Calculated properties

r2SCAN+rVV10 run on (110) face of germanium capped with chlorine atoms, reaction BH3(g) + Cl* → BH2* + HCl(g) (exchange with a surface group; the two bonds swap partners) at a surface Ge atom, surface cell area 1.36 nm² (remark: includes the strain of a crowded layer) finished: d(B-Ge) of the new bond, product = 2.10 Å
r2SCAN+rVV10//rev-vdW-DF2 run on the reaction AlH(CH3)2* + RuCl4* → AlH(CH3)2Cl* + RuCl3* on Al/Ru-terminated RuAl(110) (remark: this method puts whole depositions too far uphill; the slab's lower magnetic state isn't used) finished: Δ_rE for separately adsorbed species = 0.82 eV
LAK on r2SCAN geometries run on amorphous oxide with a metal composition of In:Ga:Zn = 3:1:2, Zn atom (neighbours O at 1.96, 1.96 and 1.97 Å; H at 1.62 Å; nearest metal Ga at 2.91 Å; 1.62 Å from the defect) at an O vacancy holding two H (charge 0; as two H on metals; the missing O was bonded to 1 In and 2 Zn; nearest metals Zn at 2.0 Å, In at 2.0 Å, Zn at 2.3 Å, In at 3.2 Å and Ga at 3.5 Å) (remark: such values missed their lab check; a learned potential made the glass) finished: QCC C_Q for Zn-67 = 24.7 MHz, η_Q = 0.61
HSE06 at r2SCAN's lattice run on bixbyite In2O3, substitutional chlorine impurity at the oxygen site (Cl_O), charge +1, C1 symmetry, atom: the defect's Cl, with 4 In and 4 O as neighbours finished: Einstein frequency along the stiffest axis (all other atoms fixed) = 373 cm^-1
r2SCAN run on 4H-SiC, complex of a substitutional vanadium impurity at the silicon site and antisite silicon on the carbon sublattice, 4H polytype, +1 charge state, at the C site with 4 Si neighbors at 1.89 Å and the Si site with 4 C neighbors at 1.88–1.89 Å (remark: such values missed their lab check) finished: average change in carbon 1s binding energy from its perfect-crystal value for 3 atoms 2.2 Å from the defect center (initial-state approximation) = 0.64 eV, mean C 1s BE shift vs. defect-free bulk in the initial-state approximation (4 atoms 3.5 Å from the defect centre, lower-valued of 2 groups at this distance) = 0.28 eV, initial-state C 1s core-level binding energy shift relative to the pristine crystal for an atom 3.5 Å from the defect center (higher value of 2 inequivalent site types at that distance) = 1.34 eV
r2SCAN run on amorphous oxide with a metal composition of In:Ga:Zn = 1:3:6, O atom (bonded to 1 In and 2 Ga; to 1 In, 2 Ga and 1 Zn without the defect; 2.93 Å from the defect) at an O vacancy with one H 4.2 Å away (charge -1; as H on metal; the missing O was bonded to 1 Ga and 3 Zn; the metals nearest to the vacant site are Zn at 1.4 Å, Zn at 1.4 Å, Zn at 1.6 Å, Zn at 3.4 Å and Zn at 3.4 Å) (remark: such values missed their lab check; a learned potential made the glass; metals trap two of the electrons, and in HSE06 such forms are almost never as stable as charge +1) finished: ¹⁷O NMR quadrupolar coupling parameter C_Q = 3.78 MHz, η_Q = 0.80
r2SCAN+rVV10 run on SiH3(NMe2) adsorbed on bare monoclinic WO3(001), molecular adsorption, coverage 0.92 nm⁻² (remark: at best metastable, as a reacted form is lower in r2SCAN+rVV10) finished: surface distortion energy = 0.38 eV, energy cost of distorting the adsorbate from its free geometry to its adsorbed geometry = 0.33 eV, interaction energy between the deformed adsorbate and the deformed surface = -1.63 eV, non-local van der Waals contribution to the adsorption energy = -0.50 eV
r2SCAN run on ZnSe (space group F-43m) doped with 6.9×10²⁰ cm⁻³ As occupying 3.12% of the Se sublattice, periodically repeated neutral dopants, lattice constants fixed at the undoped r2SCAN values, no SOC (remark: not checked against measurements; the mass is rough, as the band is strongly mixed) finished: Fermi-surface band velocity as a fraction of the undoped band's, corrected for folding by the dopant superlattice = 0.97
binary-encounter-Bethe (BEB) theory on G0W0 levels//ωB97X-D3(BJ) run on gaseous Se(OH)(OiPr), name: hydroxo(isopropoxo)selenium (remark: not checked against measurements) finished: σ_ion (total, electron impact, 10 eV) = 0.247 Å², σ_ion (total, electron impact, 12 eV) = 0.783 Å², σ_ion (total, electron impact, 15 eV) = 2.30 Å², σ_ion (total, electron impact, 20 eV) = 5.81 Å², σ_ion (total, electron impact, 30 eV) = 11.0 Å², σ_ion (total, electron impact, 50 eV) = 15.4 Å²
RPBE on r2SCAN geometries run on TiSi (Pnma, No. 62), substitutional lithium impurity at the titanium site (Li_Ti) (remark: not checked against measurements) finished: defect formation energy of dissolved Li, chemical potentials fixed by bulk Li and bulk Ti = 1.92 eV
r2SCAN+rVV10 run on HCl/Cu2O(111) (9.7 molecules nm⁻² adsorbed on the clean surface), removal of one surface atom as CuCl(g), surface unit cell of 1.24 nm² (remark: not checked against measurements; a rebuilt layer, which a real surface needn't reach; an upper bound) finished: ΔE_rem (minimum over sites found, any ligands supplied by the surface) = 2.72 eV
r2SCAN+rVV10 run on tetragonal (P42/nmc) HfO2 with Sr on 6.25% of the cation sites and Mo on 6.25% of the cation sites, stress-free, one quasi-random Hf28Sr2Mo2O64 cell (remark: the tetragonal cell is distorted, and is tetragonal only on average) finished: average effective coordination number of O = 3.1, average bond length of O = 2.103 Å
HSE06 run on h-BN, complex of a missing nitrogen atom and a substitutional carbon impurity at the nitrogen site (V_N–C_N), at the measured lattice, charge +1, spin 1/2, about Cs symmetry, nucleus: N with 3 B at 1.41 to 1.47 Å, 2.48 Å from the atom with the most spin finished: ¹⁴N HFC principal value A_ii (lowest in magnitude) = -0.45 MHz, nitrogen-14 hyperfine interaction tensor eigenvalue with the middle absolute value = -1.03 MHz, ¹⁴N hyperfine A-tensor eigenvalue with the largest absolute value = 6.36 MHz, core contribution to A_iso(¹⁴N) = -2.47 MHz
r2SCAN run on Nb4N3 (I4/mmm), Ir migration by the vacancy mechanism, on Nb's site, paired with a vacancy of Nb (remark: not checked against measurements; activation energies built on it missed their lab check) finished: migration energy in the (001) plane = 3.74 eV, upper bound on the 3D migration barrier = 4.07 eV, energy of the highest solute–vacancy exchange transition state above the lowest-energy solute–vacancy pair = 2.30 eV
r2SCAN run on monoclinic Ga2O3, complex of a substitutional zinc impurity at the gallium site and a substitutional titanium impurity at the gallium site (Zn_Ga–Ti_Ga), global-minimum configuration found for each charge state (remark: the supercell may bias an open shell's anisotropy; not checked against measurements) finished: P_min (q = -1, E_F at VBM), lowest principal value of the elastic dipole tensor P_ij (P > 0 for expansion) = 6.5 eV, median eigenvalue of P_ij for q = -1 and E_F = E_v (positive = lattice expansion) = 7.3 eV, largest elastic dipole eigenvalue at charge -1, Fermi energy at the valence-band maximum (positive if the lattice expands) = 8.5 eV
HSE06 on r2SCAN+rVV10 geometries run on layered hexagonal (held flat) AlN with Ca on 16.7% of the cation sites and Ti on 16.7% of the cation sites, clamped to the wurtzite phase's (0001) plane at +1% biaxial strain, one quasi-random Al32Ca8Ti8N48 cell (remark: not checked against measurements) finished: energy difference from the wurtzite film, E − E_film(wurtzite) = 274.2 meV per formula unit
G0W0 from r2SCAN + r2SCAN+rVV10 relaxation energies run on 2H-MoSe2 (P6_3/mmc, No. 194), cobalt in an interstitial position (Co_i) (remark: a lower state may be missing; less sure for a partly filled d or f shell; a charge may not be stable; not converged with the cell's size; not checked against measurements) finished: (0/-) acceptor level above the valence band = 0.82 eV
PBEsol run on diffusion of Ti along the fcc Cu Σ5 (210)[001] symmetric tilt GB (remark: the same calculation in r2SCAN missed its lab check) finished: energy of substitutional Ti above the most favourable Ti configuration there = 0.01 eV, relative energy of the substitutional Ti–vacancy pair on Cu sites, referenced to the most stable Ti state there = 0.00 eV, energy penalty for Ti as an interstitial or interstitialcy relative to its most stable state there = 0.14 eV
HSE06 on r2SCAN+rVV10 geometries run on slab model of the orthorhombic Pbcn ZrO2 (100) surface (free-standing, 6 cation layers), planes indexed using lattice constants 5.0, 5.6, 5.2 Å, after adsorption of 1 HF on each face of the 29 Å² cell (remark: not checked against measurements; the Pbcn crystal isn't quite a minimum; sensitive to the arrangement of H; the k-mesh can miss a band edge) finished: IP (average of both sides) = 8.89 eV, mean of the top- and bottom-surface EAs = 3.31 eV, computed band gap E_g (counting any surface states) = 5.58 eV
r2SCAN run on InGaZnO4 (amorphous), O atom (bonded to 2 In and 1 Ga; 3.43 Å from the defect) at interstitial H (charge +1; as a hydroxyl; nearest metals Ga at 2.5 Å, Ga at 2.5 Å, In at 2.8 Å, In at 2.8 Å and Ga at 3.2 Å) (remark: such values missed their lab check; a learned potential made the glass; includes a lasting rearrangement of the glass) finished: ¹⁷O NMR quadrupolar coupling parameter C_Q = 5.08 MHz, η_Q = 0.55
harmonic transition-state theory on rev-vdW-DF2 run on SiH4* dissociation to SiH3* and H* on the Mo(110) surface at a Cp precoverage of 2.3 nm⁻², 1.75 nm² surface supercell (remark: this method missed its lab check on clean surfaces' barriers; an adsorbed state may be short-lived; it may split as it lands) finished: log10 k_fwd (s⁻¹) at 200 °C = 12.9, log10 k_fwd (s⁻¹) at 300 °C = 12.9, log10 k_fwd (s⁻¹) at 400 °C = 12.9
PBEsol ΔSCF on HSE06 geometries run on m-phase HfO2(001) on an amorphous SiO2 layer, O atom (bonded to 4 Hf at 2.14 to 2.31 Å; 2.3 Å from the defect's centre; 5.2 Å into the monoclinic HfO2 from the interface) at an O vacancy (charge +1; spin moment 1 μB; 5.9 Å into the monoclinic HfO2 from the interface) in a stack (remark: atoms' shifts narrowly missed their lab check; one small model of the interface) finished: initial-state O 1s binding-energy shift with respect to the mean peak position inside the monoclinic HfO2 without the defect = 0.77 eV, final-state (screening) contribution to the O 1s binding-energy shift with respect to the mean peak position inside the monoclinic HfO2 without the defect = -0.10 eV
r2SCAN run on amorphous oxide with a metal composition of In:Ga:Zn = 2:3:1, O atom (bonded to 1 In and 2 Ga; 3.08 Å from the defect) at an O vacancy (charge 0; the missing O was bonded to 2 In, 1 Ga and 1 Zn; nearest metals Zn at 1.6 Å, Ga at 1.7 Å, In at 2.4 Å, In at 2.6 Å and In at 3.5 Å) (remark: not checked against measurements; a learned potential made the glass; with the core hole its sign may differ) finished: O 1s BE shift (initial state only) vs. mean O BE of the defect-free film = -0.05 eV, initial-state ΔBE(O 1s) vs. the same atom without the defect = -0.22 eV
HSE06 on r2SCAN geometries run on BAs:Ge (F-43m, [Ge] = 1.1×10²¹ cm⁻³, 3.12% of the B sublattice), periodically repeated neutral dopants, lattice constants fixed at the undoped r2SCAN values, no SOC (remark: this method missed its lab check) finished: Fermi energy E_F above the valence-band maximum (VBM) = 2.004 eV, m*_opt (electrons) = 0.361 m_0, unscreened free-carrier plasma energy = 2.09 eV